[r2SCAN] orthorhombic PrTiN2 (#59): incompressibility = 177 GPa
[r2SCAN] orthorhombic SrMg4Ag (#63): incompressibility = 34 GPa